## Eu$_3$Ge$_5$ (Cmcm, #63)
r2SCAN results
B$_0$: 52 GPa

## DyBi2O4I (P4/mmm)
r2SCAN results
B$_0$: 74 GPa

## BaAg$_2$SnSb$_2$ (P$\bar{3}$m1, #164)
r2SCAN+rVV10 results
B$_0$: 49 GPa

## Sr2RhPdAl4 (Amm2)
r2SCAN results
B$_0$: 58 GPa

## BiSc$_3$S$_6$ (P2$_1$/m, #11)
r2SCAN results
B$_0$: 74 GPa

## Ti$_5$TaO$_{12}$ (C2/m, #12)
r2SCAN+U results
B$_0$: 232 GPa

## SrCuOSe (P6$_3$mc, #186)
r2SCAN results
B$_0$: 63 GPa

## Sr$_2$PdAl$_3$ (P6$_3$/mmc, #194)
r2SCAN results
B$_0$: 56 GPa

## Sr$_2$Pd$_2$Au (Immm, #71)
r2SCAN results
B$_0$: 66 GPa

## Ti$_2$GaAl$_3$ (Cmmm, #65)
r2SCAN results
B$_0$: 117 GPa

## BaZnInGa$_2$ (Imm2, #44)
r2SCAN results
B$_0$: 50 GPa

## Ga$_2$MoO$_6$ (P4$_2$/mnm, #136)
r2SCAN results
B$_0$: 220 GPa